Simulation summary

According to PBEsol on HSE06 geometries, Ca on Ga's site next to interstitial H in wurtzite GaN (P63mc) (charge +1, spin 1/2, about C1 symmetry, nucleus: Ga with 4 N at 1.93 to 1.95 Å, 4.69 Å from the atom with the most spin) (remark: the isotropic part lacks core polarization) has a ⁶⁹Ga isotropic hyperfine coupling of -15.6 MHz and a ⁶⁹Ga anisotropic hyperfine parameter b (A∥ = a + 2b) of 2.66 MHz.

According to HSE06, Be incorporated on the Ga sublattice (Be_Ga) in β-gallium oxide (charge +1, spin 1, on the Ga site with 4 O at a mean 1.84 Å, about C1 symmetry, nucleus: Ga with 4 O at 1.81 to 1.93 Å, 3.37 Å from the atom with the most spin) (remark: a lower, rearranged state exists; the isotropic part lacks core polarization) has a ⁶⁹Ga isotropic hyperfine coupling of -33.2 MHz and a ⁶⁹Ga anisotropic hyperfine parameter b (A∥ = a + 2b) of -0.55 MHz.